Simulation summary

At the PBEsol level, InAl₂As₃ in I4̄m2 shows a volume per atom of 24.6 Å³/atom.